Relaxed structures from a DFT study of these cases:
- N on O's site with added F near the interface of amorphous SiO2 on amorphous InGaZnO4 (model 2)
- N on O's site near the interface of amorphous SiO2 on amorphous InGaZnO4 (model 2)

They can include metastable forms and reference structures, such as a clean host or a free molecule. Learned potentials proposed many of the starting structures, and made any amorphous part.

A periodic cell (Ga20In20NO149Si35Zn20, charge -1), relaxed in r2SCAN:
245
Lattice="11 0 0 0 11 0 0 0 26.7144" pbc="T T T"
In 10.981 9.096 0.015
O 3.466 9.16 0.027
In 8.407 5.895 0.089
Zn 9.02 1.226 0.246
O 6.992 1.536 0.181
Zn 10.72 3.578 0.61
O 7.218 4.051 0.551
O 6.66 7.003 0.68
O 6.796 9.575 0.868
Zn 5.899 0.262 1.012
O 9.742 10.6 0.982
Ga 2.525 10.583 1.081
Zn 2.667 7.651 1.194
O 9.698 7.852 1.203
O 3.941 6.326 1.648
O 4.212 0.098 1.77
O 9.539 2.471 1.795
Zn 2.36 2.581 1.759
O 1.446 9.218 1.785
O 1.025 4.11 2.001
O 9.076 5.399 2.065
O 1.611 0.889 2.156
In 8.481 9.296 2.235
Zn 10.703 6.644 2.296
Zn 10.55 0.765 2.467
In 7.881 3.508 2.575
In 5.71 6.732 2.554
O 3.595 3.409 2.894
O 1.474 6.891 2.935
In 2.839 5.301 3.15
O 6.593 2.069 3.351
O 7.456 7.726 3.399
Ga 4.555 10.35 3.458
O 8.932 10.866 3.546
O 6.743 5.144 3.617
Ga 1.648 8.665 3.623
O 3.555 8.828 3.665
O 6.359 10.276 3.728
In 0.039 3.64 3.767
Ga 8.467 6.057 3.807
Zn 4.81 2.479 4.034
O 0.143 1.682 4.242
Zn 1.896 0.884 4.311
O 10.034 6.889 4.304
Ga 7.34 0.748 4.447
O 9.133 4.15 4.368
O 4.451 6.336 4.367
O 3.841 0.704 4.488
O 0.894 10.074 4.611
O 1.56 4.67 5.006
Zn 6.918 8.778 5.08
Zn 10.064 0.154 5.184
Ga 5.727 5.243 5.335
Ga 3.755 7.792 5.427
O 1.836 7.88 5.482
O 4.544 3.739 5.584
O 8.622 1.423 5.651
In 0.282 6.413 5.874
O 5.053 9.092 5.949
O 6.748 6.823 6.035
O 8.28 9.698 6.14
O 6.154 1.065 6.186
Ga 2.759 3.694 6.17
O 2.35 1.879 6.293
In 8.97 3.322 6.405
O 7.008 4.325 6.429
In 4.288 0.157 6.526
Ga 1.079 9.542 6.472
O 0.016 0.059 6.939
O 9.539 5.396 6.917
O 4.097 6.696 6.958
Zn 6.111 2.773 7.245
O 2.691 9.931 7.247
Zn 7.831 0.465 7.335
Ga 7.793 5.935 7.335
O 10.859 3.098 7.374
Zn 5.686 7.809 7.417
O 10.819 8.411 7.437
Ga 0.893 1.576 7.464
Ga 9.01 8.932 7.625
O 1.186 6.183 7.733
O 2.807 4.22 7.929
O 7.977 2.322 8.163
Zn 10.98 4.728 8.332
Ga 3.01 6.105 8.303
O 8.15 7.506 8.391
O 4.615 0.386 8.586
O 8.345 10.181 8.871
O 5.316 3.078 8.976
O 7.224 5.238 9.03
O 1.732 1.555 9.111
Zn 3.266 2.791 9.13
Ga 0.52 7.561 9.079
O 5.42 8.505 9.107
In 3.612 9.546 9.108
O 2.406 7.702 9.389
O 10.486 6.09 9.642
O 4.181 5.767 9.792
O 10.011 1.403 9.917
Ga 8.559 2.519 9.901
Ga 5.672 4.647 9.894
Ga 8.706 5.793 10.038
In 5.336 1.251 10.33
In 7.078 8.843 10.256
Zn 9.757 10.524 10.297
O 10.942 8.838 10.427
Ga 0.694 1.759 10.614
O 9.098 4.093 10.724
O 3.842 2.55 11.007
O 3.292 10.351 10.973
O 7.272 1.917 11.139
O 8.089 7.058 11.223
Ga 3.824 6.772 11.312
O 5.955 10.469 11.295
O 6.014 4.771 11.7
In 1.497 9.623 11.672
O 8.563 9.68 11.663
N 1.036 3.124 11.845
O 0.427 0.389 11.892
O 5.372 7.717 11.921
Zn 10.589 4.429 12.056
Ga 2.836 3.456 12.216
O 2.744 7.962 12.26
O 3.041 5.386 12.387
In 9.698 7.999 12.359
In 7.419 0.213 12.628
Zn 6.852 3.316 12.643
O 10.775 6.246 12.616
In 4.389 9.557 12.653
In 6.835 6.397 12.841
Zn 1.447 6.81 13.255
In 0.392 1.816 13.545
O 0.387 8.802 13.481
O 6.278 1.79 13.646
O 9.918 3.3 13.709
O 2.508 10.279 13.699
O 7.789 4.715 13.793
O 9.018 0.526 13.882
O 3.615 3.262 13.902
O 8.25 7.601 13.969
O 5.702 10.396 14.078
In 3.8 5.249 14.356
O 5.463 6.468 14.498
Si 1.234 9.764 14.518
Si 8.917 4.013 14.743
Si 5.629 0.862 14.827
O 1.578 2.451 15.041
O 0.224 10.979 14.973
O 2.302 6.556 15.106
Si 9.591 10.898 15.23
O 4.175 1.285 15.333
Si 3.113 2.529 15.526
Si 8.241 8.082 15.516
O 9.147 9.401 15.577
O 8.06 3.001 15.671
O 9.774 4.914 15.819
O 4.121 8.299 15.83
Si 5.428 7.349 15.879
O 1.552 8.966 15.882
O 6.701 8.302 15.989
O 6.635 0.863 16.125
O 3.987 4.064 16.129
Si 2.606 7.785 16.146
O 9.256 0.801 16.518
Si 7.923 1.71 16.616
O 8.793 7.096 16.65
O 5.244 6.218 17.033
O 2.76 2.23 17.155
Si 9.403 5.712 17.183
Si 4.71 4.724 17.436
O 2.565 7.435 17.708
O 5.944 3.85 17.944
O 8.348 4.87 18.069
O 0.623 0.867 18.231
O 7.873 2.211 18.154
O 10.605 6.122 18.192
Si 1.928 1.877 18.438
Si 7.404 3.684 18.617
O 3.666 4.85 18.642
O 1.341 3.203 19.191
O 9.91 9.812 19.209
Si 2.598 7.905 19.256
Si 10.854 0.142 19.459
O 2.959 1.104 19.455
O 3.041 9.439 19.464
Si 10.882 6.545 19.741
O 1.137 7.556 19.831
Si 3.818 5.426 20.147
O 3.649 7.024 20.094
O 7.371 3.75 20.228
O 9.913 1.19 20.287
Si 2.631 10.773 20.302
O 9.699 7.453 20.41
O 1.035 10.693 20.492
Si 1.273 3.962 20.61
O 0.158 5.155 20.551
Si 9.331 9.03 20.552
O 5.28 5.209 20.726
O 7.734 9.1 20.904
O 2.681 4.674 21.005
Si 6.479 4.4 21.408
Si 9.413 0.631 21.729
O 1.023 2.826 21.74
O 7.79 0.583 21.826
O 9.875 10.027 21.772
O 3.308 10.889 21.753
Si 7.244 10.065 22.144
O 5.649 9.944 22.216
O 5.815 3.214 22.279
O 7.312 5.441 22.289
O 10.041 1.549 22.897
Si 4.396 10.687 22.911
Si 0.47 2.283 23.145
O 8.775 7.437 23.329
O 9.614 5.032 23.392
O 4.941 1.075 23.541
Si 8.247 5.906 23.519
O 7.841 9.783 23.632
Si 5.302 2.637 23.672
O 1.368 1.243 24.026
O 3.747 9.832 24.114
O 3.929 3.362 24.205
O 0.476 3.518 24.174
O 0.944 6.039 24.269
Si 8.847 8.713 24.328
Si 10.778 4.927 24.48
O 6.463 2.913 24.781
O 3.245 7.333 24.806
O 10.292 9.2 24.787
O 7.563 5.693 24.937
Si 3.957 8.724 25.27
Si 2.052 6.399 25.392
O 5.56 8.497 25.39
Si 1.171 1.32 25.647
Si 3.442 3.545 25.734
O 8.121 8.271 25.737
O 2.724 4.977 25.926
O 10.231 4.951 26.027
O 10.755 1.905 26.171
O 2.361 2.383 26.258
O 1.47 10.858 26.26
Si 6.363 2.991 26.401
Si 6.704 8.358 26.499
O 1.296 7.202 26.575
O 4.746 3.219 26.684

A periodic cell (Ga20In20NO149Si35Zn20, charge +6, net moment 1 μB), relaxed in r2SCAN:
245
Lattice="11 0 0 0 11 0 0 0 26.7144" pbc="T T T"
O 7.059 1.494 0.001
In 8.392 5.934 0.049
O 1.387 7.094 0.051
O 7.337 4.012 0.499
Zn 10.635 3.561 0.563
O 6.677 7.047 0.692
O 9.659 10.597 0.727
Zn 5.84 0.266 0.765
O 6.748 9.586 0.86
Ga 2.55 10.713 1.006
Zn 2.892 7.899 1.087
O 9.896 7.867 1.168
Zn 2.285 2.803 1.538
O 4.215 0.252 1.725
Zn 0.103 6.404 1.678
O 3.973 6.554 1.777
O 1.562 9.294 1.765
O 0.967 4.414 1.918
Zn 10.526 0.8 1.996
In 8.566 9.254 2.043
O 1.519 1.062 2.059
O 9.78 2.636 2.093
O 9.103 5.549 2.104
In 7.979 3.72 2.541
In 5.797 6.876 2.598
O 3.516 3.548 2.711
O 6.667 2.222 3.144
In 2.844 5.457 3.142
O 1.235 6.933 3.279
O 9.111 10.932 3.324
O 7.534 7.888 3.421
Ga 4.593 10.477 3.388
O 6.827 5.31 3.649
Ga 1.637 8.764 3.598
Zn 4.835 2.606 3.656
In 0.067 3.607 3.659
O 3.567 8.979 3.693
O 6.397 10.467 3.709
Ga 7.594 0.862 3.95
Ga 8.643 6.233 3.854
Zn 1.929 0.892 4.001
O 3.862 0.869 4.405
O 9.264 4.308 4.443
O 4.397 6.449 4.532
O 0.86 10.189 4.57
O 0.497 1.927 4.715
Zn 10.212 0.425 4.915
O 1.727 4.689 4.922
Zn 6.993 9.017 4.986
O 9.727 7.014 5.071
O 4.665 3.722 5.298
Ga 5.77 5.26 5.252
O 8.433 1.516 5.48
Ga 3.804 8.007 5.452
In 0.603 6.447 5.555
O 1.875 8.132 5.584
O 5.096 9.353 5.911
Ga 2.971 3.814 6.025
O 6.544 6.742 6.235
O 8.274 9.693 6.223
In 4.103 0.314 6.414
In 9.007 3.464 6.372
O 6.972 4.245 6.426
Ga 0.907 9.656 6.477
O 2.693 2.054 6.673
O 10.833 0.246 6.874
O 10.951 3.317 7.096
Zn 8.55 0.457 7.204
Ga 0.877 1.744 7.226
Zn 6.355 2.676 7.174
O 3.933 7.459 7.326
O 2.504 10.267 7.271
Zn 5.886 8.182 7.404
O 5.693 1.011 7.53
Ga 7.39 5.801 7.583
O 1.178 6.198 7.604
O 3.361 4.472 7.716
O 10.711 8.59 7.686
Ga 8.84 8.817 7.705
O 9.097 5.171 7.886
O 8.177 2.234 8.091
Zn 0.048 4.768 8.305
Ga 2.989 6.196 8.319
O 7.745 7.561 8.533
Zn 3.259 2.715 8.673
In 3.425 9.102 8.715
O 8.225 10.273 8.883
O 1.477 2.035 9.009
O 5.488 9.208 9.009
Ga 0.393 7.51 9.118
O 6.88 4.973 9.217
In 6.234 0.215 9.507
O 4.137 0.922 9.514
O 2.201 7.643 9.519
O 10.666 5.956 9.848
Ga 8.651 2.302 9.866
Ga 8.793 5.458 9.862
O 4.205 6.129 9.883
O 10.033 1.126 10.066
O 4.02 3.465 10.324
Ga 5.413 4.748 10.259
Zn 9.595 10.279 10.324
O 2.709 10.429 10.276
N 3.359 0.602 10.542
In 6.94 8.351 10.537
Ga 0.673 1.702 10.575
O 10.865 8.747 10.573
O 9.169 3.834 10.745
O 7.289 1.579 10.91
O 8.259 6.657 11.207
O 5.912 10.194 11.415
Ga 2.772 3.983 11.474
Ga 3.937 6.97 11.507
O 3.743 0.807 11.737
O 1.156 3.225 11.663
O 8.483 9.402 11.704
In 1.419 9.537 11.742
O 5.676 7.42 11.938
O 0.827 0.573 12.009
O 5.986 4.526 11.975
Zn 10.446 4.372 12.134
O 3.135 8.432 12.196
In 9.787 7.764 12.324
O 3.124 5.474 12.434
Zn 7.1 3.069 12.466
In 7.407 0.037 12.635
O 10.892 6.066 12.861
In 4.37 9.917 12.939
In 7.014 6.063 12.951
O 0.388 8.855 13.466
O 6.368 1.794 13.646
O 8.321 4.39 13.579
In 1.025 1.745 13.692
O 8.982 0.552 13.829
O 2.471 10.476 13.881
O 10.588 3.235 13.968
O 8.402 7.31 13.964
O 5.827 10.448 14.274
O 2.6 3.086 14.409
In 3.582 5.15 14.413
O 5.43 6.139 14.468
Zn 0.424 6.03 14.622
Si 1.209 9.74 14.571
Si 9.313 3.872 14.768
Si 5.825 0.96 14.921
O 0.247 0.035 14.976
Si 9.575 10.883 15.146
O 9.151 9.343 15.335
O 4.326 1.368 15.398
O 2.134 6.298 15.447
Si 8.269 8.007 15.428
O 4.058 8.054 15.568
Si 5.434 7.195 15.737
O 6.683 8.185 15.718
Si 3.363 2.571 15.792
O 8.47 2.978 15.768
O 10.042 5.058 15.769
O 1.515 8.836 15.86
O 4.224 3.97 16.147
O 6.731 1.073 16.24
Si 2.602 7.704 16.226
O 9.284 0.627 16.533
O 8.818 7.114 16.638
Si 8.127 1.716 16.73
O 2.292 2.228 16.904
O 5.348 6.219 17.02
Si 9.529 5.803 17.225
Si 4.918 4.738 17.499
O 2.749 7.567 17.785
O 6.154 3.859 17.955
O 8.552 4.835 18.015
O 0.486 0.891 18.22
O 8.102 2.229 18.243
O 10.731 6.274 18.176
Si 1.766 1.878 18.415
O 3.763 4.821 18.587
Si 7.607 3.7 18.679
O 1.322 3.243 19.15
O 2.946 1.112 19.226
O 9.9 9.821 19.253
Si 2.713 7.972 19.363
Si 10.823 0.147 19.509
O 3.192 9.485 19.591
Si 10.975 6.65 19.772
O 1.216 7.67 19.855
Si 3.887 5.391 20.127
O 3.706 6.984 20.135
O 9.924 1.22 20.338
O 7.565 3.826 20.267
Si 2.688 10.871 20.263
O 9.757 7.482 20.45
O 0.243 5.233 20.521
O 1.093 10.758 20.452
Si 1.299 3.999 20.589
O 5.378 5.16 20.609
Si 9.34 9.046 20.607
O 7.747 9.093 20.947
O 2.757 4.606 20.954
Si 6.556 4.418 21.391
O 3.369 0.173 21.688
O 0.977 2.892 21.725
O 7.772 0.606 21.831
Si 9.392 0.662 21.765
O 9.887 10.066 21.812
Si 7.218 10.091 22.134
O 5.868 3.201 22.2
O 5.623 9.973 22.156
O 7.297 5.485 22.313
Si 4.415 10.779 22.843
O 9.996 1.601 22.942
Si 0.431 2.341 23.12
O 8.775 7.492 23.329
O 9.614 5.097 23.438
Si 8.237 5.967 23.518
O 5.031 1.084 23.589
Si 5.374 2.656 23.607
O 7.791 9.838 23.657
O 1.345 1.284 23.983
O 3.718 9.867 23.995
O 3.989 3.374 24.15
O 0.453 3.54 24.213
Si 8.83 8.774 24.301
O 0.965 6.07 24.384
Si 10.782 4.967 24.504
O 6.547 3.005 24.697
O 10.28 9.303 24.731
O 7.532 5.777 24.937
O 3.209 7.406 24.899
Si 3.975 8.812 25.171
O 5.565 8.524 25.337
Si 2.115 6.368 25.47
Si 1.157 1.366 25.581
Si 3.529 3.536 25.674
O 8.152 8.336 25.76
O 2.848 4.974 25.958
O 10.239 5.004 26.078
O 10.712 1.89 26.182
O 2.36 2.421 26.215
O 1.436 10.91 26.24
Si 6.447 3.001 26.305
Zn 8.931 1.003 26.368
Si 6.695 8.378 26.452
O 4.825 3.159 26.631
In 0.043 9.109 26.603
O 3.539 9.355 26.65

A periodic cell (Ga20In20NO149Si35Zn20, charge +4, net moment 1 μB), relaxed in r2SCAN:
245
Lattice="11 0 0 0 11 0 0 0 26.7144" pbc="T T T"
O 1.325 7.048 0.03
In 10.965 9.228 0.04
Zn 8.976 1.259 0.209
O 6.991 1.519 0.247
Zn 10.688 3.565 0.485
O 7.192 4.037 0.553
O 6.606 6.968 0.65
O 6.842 9.539 0.831
Zn 5.895 0.172 0.982
Ga 2.532 10.665 1.046
Zn 2.805 7.795 1.136
O 9.72 10.702 1.07
O 9.841 7.96 1.281
Zn 2.354 2.716 1.593
Zn 0.02 6.45 1.619
O 4.195 0.163 1.757
O 9.591 2.545 1.811
O 0.993 4.296 1.831
O 3.937 6.42 1.76
O 1.514 9.255 1.769
O 9.098 5.491 1.994
O 1.606 1.008 2.104
In 8.524 9.315 2.212
Zn 10.586 0.858 2.411
In 7.921 3.595 2.546
In 5.76 6.725 2.552
O 3.383 3.44 3.004
O 1.281 6.864 3.08
In 2.799 5.425 3.202
O 6.68 2.164 3.418
O 7.457 7.76 3.37
Ga 4.491 10.319 3.406
In 0.095 3.69 3.581
O 6.804 5.198 3.639
Ga 1.567 8.641 3.587
O 6.311 10.324 3.553
Ga 8.644 6.199 3.718
O 3.495 8.793 3.682
O 8.867 10.786 3.719
Zn 4.812 2.455 3.788
Zn 1.889 0.907 4.156
O 0.135 1.76 4.236
O 9.248 4.239 4.297
O 3.813 0.729 4.413
Ga 7.34 0.749 4.436
O 4.359 6.257 4.575
O 0.92 10.098 4.592
O 9.83 7.097 4.735
Zn 6.908 8.919 4.851
O 1.527 4.684 5.041
Zn 10.144 0.231 5.135
Ga 5.798 5.114 5.282
O 4.671 3.581 5.484
Ga 3.752 7.823 5.457
O 1.819 7.913 5.601
O 5.035 9.149 5.843
O 8.648 1.357 5.853
Ga 2.848 3.661 5.943
O 6.235 0.799 6.039
In 0.293 6.41 5.955
In 9.112 3.335 6.195
O 6.545 6.58 6.249
O 2.318 1.921 6.289
In 4.256 0.194 6.404
O 7.086 4.06 6.462
O 7.846 9.349 6.47
Ga 1.088 9.545 6.451
O 10.994 0.016 6.929
Zn 6.069 2.52 7.02
O 9.499 5.298 7.061
Zn 6.116 8.198 7.271
O 2.668 10.133 7.307
Zn 7.796 0.264 7.367
Ga 0.836 1.57 7.385
Ga 7.675 5.689 7.391
O 3.916 7.294 7.357
O 10.821 8.363 7.533
O 10.723 3.022 7.554
O 3.237 4.224 7.687
Ga 8.989 8.694 7.74
O 1.265 6.133 7.958
O 4.736 1.411 8.133
Ga 3.091 5.939 8.238
Zn 10.857 4.723 8.454
O 8.119 7.229 8.51
O 7.376 1.873 8.659
Zn 3.301 2.565 8.669
In 3.613 8.958 8.705
O 5.618 9.105 8.905
O 8.374 9.989 8.955
O 1.682 1.62 9.054
O 7.067 4.992 9.139
Ga 0.467 7.586 9.188
O 10.468 6.145 9.769
O 2.145 8.145 9.845
O 4.136 6.046 9.876
In 5.746 1.227 10.002
Ga 8.516 2.524 9.994
Ga 8.623 5.881 9.959
O 9.941 1.371 10.061
O 4.434 3.293 10.243
Ga 5.559 4.803 10.153
Zn 9.633 10.497 10.346
Ga 0.659 1.741 10.531
In 6.993 8.877 10.459
O 9.228 4.122 10.575
O 10.776 8.882 10.56
N 3.641 0.873 10.931
O 3.381 10.538 11.022
O 7.305 2.042 11.348
O 8.052 7.063 11.257
O 5.968 10.589 11.366
O 1.262 3.252 11.527
Ga 3.147 3.438 11.608
Ga 3.891 6.804 11.557
In 1.536 9.524 11.554
O 8.497 9.722 11.81
O 0.758 0.529 11.922
O 6.027 4.86 11.919
Zn 10.59 4.569 11.968
O 5.447 7.845 11.97
O 3.404 1.543 12.073
In 9.709 8.03 12.332
O 3.279 5.126 12.414
O 2.844 7.976 12.488
O 10.902 6.325 12.605
In 7.427 0.328 12.734
Zn 7.021 3.394 12.791
In 4.486 9.641 12.869
In 6.94 6.403 12.974
O 0.487 8.925 13.444
In 0.891 1.9 13.515
Zn 1.345 7.014 13.535
O 8.239 4.707 13.629
O 10.495 3.434 13.745
O 9.116 0.729 13.818
O 6.176 2.004 13.796
O 2.666 10.385 13.754
O 8.388 7.548 13.97
O 5.851 10.533 14.202
O 2.566 3.006 14.418
In 3.613 5.104 14.438
O 5.396 6.299 14.481
Si 1.359 9.854 14.498
Si 9.309 4.074 14.706
O 0.384 0.147 14.877
Si 5.767 0.988 14.983
Si 9.7 0.021 15.118
O 2.287 6.528 15.197
O 9.195 9.515 15.352
O 8.414 3.022 15.538
Si 8.358 8.144 15.482
O 4.292 1.294 15.593
Si 3.289 2.511 15.815
O 9.996 5.048 15.823
Si 5.472 7.27 15.823
O 4.179 8.249 15.753
O 1.623 8.996 15.832
O 6.769 8.2 15.854
O 4.169 3.938 16.139
O 6.818 1.052 16.21
Si 2.663 7.815 16.189
O 9.429 0.817 16.475
Si 8.187 1.832 16.606
O 9.02 7.267 16.632
O 2.224 2.23 16.946
O 5.309 6.191 17.018
Si 9.547 5.847 17.186
Si 4.876 4.706 17.486
O 2.626 7.497 17.734
O 6.108 3.818 17.923
O 8.386 5.047 17.969
O 8.208 2.392 18.106
O 10.713 6.178 18.243
O 0.456 0.838 18.261
Si 1.721 1.845 18.448
Si 7.593 3.794 18.609
O 3.729 4.766 18.582
O 1.28 3.21 19.181
O 2.904 1.074 19.254
Si 2.661 7.91 19.315
O 9.872 9.761 19.286
Si 10.786 0.092 19.542
O 3.123 9.436 19.517
Si 10.944 6.576 19.815
O 1.204 7.582 19.894
Si 3.86 5.355 20.114
O 3.711 6.952 20.055
O 7.535 3.822 20.207
Si 2.651 10.803 20.259
O 9.874 1.157 20.363
O 9.745 7.431 20.495
O 1.06 10.698 20.479
Si 1.271 3.954 20.624
O 5.335 5.099 20.623
O 0.199 5.172 20.595
Si 9.325 8.991 20.65
O 2.723 4.6 20.954
O 7.733 9.036 20.987
Si 6.575 4.422 21.373
O 3.354 0.045 21.679
O 1.002 2.813 21.733
Si 9.376 0.609 21.81
O 9.878 10.014 21.848
O 7.758 0.536 21.899
O 7.347 5.559 22.185
O 5.611 9.898 22.201
Si 7.207 10.016 22.194
O 5.974 3.239 22.291
O 10.004 1.567 22.948
Si 4.397 10.723 22.861
Si 0.44 2.295 23.142
O 9.616 5.024 23.353
O 8.878 7.442 23.357
O 5.008 1.075 23.505
Si 8.265 5.934 23.453
Si 5.389 2.629 23.642
O 7.775 9.726 23.698
O 1.357 1.25 24.001
O 3.714 9.863 24.056
O 4.002 3.352 24.166
O 0.481 3.537 24.18
O 0.935 6.071 24.329
Si 10.769 4.949 24.448
Si 8.852 8.71 24.358
O 6.504 2.866 24.809
O 7.5 5.664 24.824
O 10.252 9.301 24.847
O 3.186 7.385 24.888
Si 3.958 8.778 25.221
Si 2.062 6.365 25.446
O 5.556 8.511 25.361
Si 1.149 1.33 25.605
Si 3.478 3.521 25.674
O 8.145 8.161 25.757
O 2.787 4.956 25.907
O 10.19 4.994 26.001
O 10.724 1.891 26.146
O 2.35 2.392 26.22
O 1.437 10.879 26.259
Si 6.351 2.946 26.412
Si 6.699 8.325 26.463
O 4.733 3.169 26.692
In 8.298 5.835 26.688
O 3.503 9.261 26.704

A periodic cell (Ga20In20NO149Si35Zn20, charge +5), relaxed in r2SCAN:
245
Lattice="11 0 0 0 11 0 0 0 26.7144" pbc="T T T"
In 10.934 9.242 -0.001
In 8.361 6.006 0.1
O 1.332 7.091 0.076
Zn 8.978 1.301 0.177
O 7.023 1.647 0.212
Zn 10.704 3.616 0.505
O 7.203 4.16 0.587
O 6.6 7.086 0.693
O 6.771 9.643 0.807
Zn 5.869 0.311 0.86
Ga 2.513 10.712 0.973
O 9.694 10.719 1.044
Zn 2.877 7.879 1.064
O 9.772 7.927 1.205
Zn 2.377 2.715 1.567
O 4.183 0.24 1.664
Zn 0.032 6.485 1.659
O 3.899 6.472 1.747
O 1.512 9.273 1.724
O 9.616 2.617 1.869
O 0.989 4.374 1.893
O 1.595 1.024 2.055
O 9.124 5.526 2.159
In 8.457 9.347 2.163
Zn 10.586 0.86 2.37
In 7.896 3.646 2.56
In 5.73 6.746 2.575
O 3.519 3.505 2.807
In 2.763 5.398 3.118
O 1.155 6.904 3.296
Ga 4.502 10.375 3.291
O 6.669 2.207 3.41
O 7.471 7.775 3.395
Ga 1.641 8.732 3.54
O 6.31 10.37 3.496
In 10.978 3.662 3.565
O 3.547 8.826 3.58
O 6.784 5.222 3.679
O 8.846 10.792 3.7
Zn 4.793 2.501 3.768
Ga 8.585 6.194 3.88
Zn 1.898 0.927 4.112
O 0.154 1.738 4.178
O 3.815 0.755 4.328
Ga 7.327 0.788 4.402
O 9.216 4.239 4.46
O 4.359 6.285 4.507
O 0.903 10.114 4.562
Zn 6.878 8.999 4.792
O 1.603 4.618 4.929
Zn 10.145 0.28 5.084
O 9.637 6.928 5.172
Ga 5.73 5.106 5.284
Ga 3.812 7.822 5.436
O 4.582 3.61 5.462
In 0.561 6.438 5.546
O 1.932 8.028 5.603
O 8.643 1.4 5.807
O 5.027 9.173 5.81
O 6.231 0.772 6.019
Ga 2.819 3.677 6.048
In 4.201 0.256 6.335
O 2.388 1.886 6.261
O 6.489 6.528 6.305
In 8.999 3.362 6.357
O 7.859 9.324 6.404
Ga 1.05 9.584 6.439
O 6.937 4.01 6.503
O 10.968 0.066 6.889
Zn 6.05 2.438 7.068
Zn 7.966 0.214 7.242
Zn 6.16 8.257 7.202
O 10.867 3.089 7.3
O 2.633 10.183 7.256
Ga 0.9 1.567 7.351
O 4.006 7.209 7.35
Ga 7.278 5.564 7.635
O 1.172 6.108 7.598
O 10.813 8.442 7.578
Ga 8.967 8.592 7.66
O 3.135 4.237 7.814
O 9.008 4.911 7.932
O 4.76 1.359 8.154
Zn 0.014 4.702 8.29
Ga 2.944 6.037 8.297
O 7.935 7.287 8.578
In 3.599 8.941 8.557
O 7.462 1.7 8.671
Zn 3.399 2.545 8.819
O 5.621 9.308 8.787
O 8.409 9.955 8.879
O 1.698 1.649 9.034
Ga 0.499 7.508 9.09
O 6.75 4.972 9.35
O 2.317 7.628 9.502
In 6.04 0.368 9.566
Ga 8.803 5.537 9.804
O 10.665 6.001 9.772
O 10.032 1.212 10.103
Ga 8.518 2.258 10.111
O 3.757 5.683 10.171
Zn 9.752 10.293 10.216
In 7.122 8.42 10.337
O 3.13 10.403 10.288
Ga 5.382 4.545 10.409
Ga 0.703 1.815 10.528
O 0.079 8.82 10.519
O 4.093 3.179 10.572
O 9.111 3.895 10.718
N 3.965 0.266 10.792
Ga 2.74 4.301 11.188
O 8.386 6.705 11.21
O 6.137 10.116 11.241
O 1.126 3.489 11.279
O 7.387 1.677 11.485
O 5.743 7.228 11.555
Ga 3.951 6.934 11.665
O 8.708 9.408 11.694
In 1.598 9.659 11.685
O 3.814 0.527 11.96
O 1.019 0.708 11.974
Zn 10.466 4.393 12.055
O 5.963 4.463 12.18
In 9.947 7.784 12.29
O 3.246 8.476 12.388
In 7.491 10.859 12.602
O 3.154 5.408 12.666
O 0.079 6.078 12.712
Zn 7.28 3.037 12.827
In 7.151 6.123 12.822
O 0.48 8.95 13.371
O 8.427 4.429 13.64
In 1.106 1.714 13.778
In 4.196 9.729 13.754
O 10.694 3.25 13.899
In 4.551 4.309 13.879
O 8.492 7.344 13.885
O 8.698 0.593 14.047
Zn 1.32 6.046 14.024
O 5.82 2.604 14.126
O 2.363 10.647 14.114
O 5.788 10.934 14.122
O 5.537 6.163 14.304
O 2.722 2.948 14.384
Si 1.08 9.78 14.627
Si 9.49 3.931 14.808
O 0.084 0.049 14.99
Si 5.672 1.287 15.079
Si 9.435 10.876 15.267
Si 8.27 7.967 15.364
O 4.09 8.21 15.383
O 9.174 9.296 15.376
O 2.319 6.299 15.505
O 6.653 8.247 15.485
Si 5.426 7.201 15.556
O 4.202 1.302 15.774
O 8.678 2.926 15.754
O 10.12 5.075 15.8
O 1.488 8.829 15.839
Si 3.282 2.626 15.901
O 4.247 3.963 16.147
Si 2.621 7.714 16.175
O 6.722 1.258 16.269
O 8.635 7.018 16.588
O 9.162 0.542 16.691
Si 8.156 1.792 16.782
O 2.101 2.421 16.925
O 5.271 6.311 16.87
Si 9.571 5.831 17.174
Si 4.9 4.833 17.435
O 2.946 7.784 17.713
O 6.212 4.08 17.919
O 8.684 4.868 18.088
O 10.71 6.463 18.116
O 0.408 0.998 18.244
O 8.074 2.335 18.275
Si 1.667 2.006 18.448
O 3.779 4.929 18.559
Si 7.625 3.827 18.701
O 2.879 1.241 19.218
O 1.232 3.358 19.19
Si 2.771 8.104 19.303
O 9.86 9.924 19.273
Si 10.778 0.243 19.542
O 3.212 9.619 19.591
Si 10.986 6.794 19.708
O 1.254 7.791 19.717
Si 3.876 5.491 20.106
O 3.724 7.09 20.097
O 7.527 3.92 20.288
Si 2.667 10.988 20.265
O 9.886 1.311 20.379
O 0.234 5.393 20.489
O 9.801 7.605 20.458
O 1.073 10.85 20.452
Si 1.253 4.138 20.611
Si 9.331 9.143 20.634
O 5.333 5.214 20.652
O 2.728 4.728 20.923
O 7.738 9.162 20.966
Si 6.528 4.495 21.429
O 3.356 0.277 21.689
Si 9.365 0.75 21.812
O 0.934 3.049 21.761
O 9.878 10.158 21.84
O 7.747 0.665 21.882
O 5.596 10.038 22.144
Si 7.193 10.143 22.162
O 5.895 3.268 22.266
O 7.258 5.588 22.33
Si 4.391 10.84 22.848
O 9.976 1.708 22.959
Si 0.408 2.443 23.149
O 9.571 5.106 23.429
O 8.804 7.524 23.363
Si 8.217 6.013 23.545
O 5.021 1.13 23.604
Si 5.372 2.701 23.659
O 7.752 9.842 23.669
O 1.33 1.365 23.972
O 3.693 9.903 23.979
O 3.977 3.419 24.163
O 0.448 3.627 24.254
Si 8.807 8.81 24.338
O 0.889 6.165 24.368
Si 10.732 5.039 24.512
O 6.509 3.019 24.79
O 10.229 9.37 24.812
O 3.152 7.437 24.882
O 7.526 5.793 24.963
Si 3.935 8.834 25.155
O 5.526 8.546 25.327
Si 2.042 6.417 25.464
Si 1.135 1.394 25.578
Si 3.473 3.582 25.675
O 8.11 8.318 25.76
O 2.76 5.007 25.916
O 10.197 5.084 26.086
O 10.721 1.948 26.174
O 2.353 2.434 26.212
O 1.401 10.924 26.203
Si 6.376 3.092 26.396
Si 6.655 8.413 26.449
O 3.489 9.344 26.637
O 4.749 3.256 26.673
